zinc-blende SiGe (F-43m) / LAK (remark: doubtful: it includes the strain energy of another functional's geometry) / configurational energy (Pmma ordering taken as zero) 9.105 meV per atom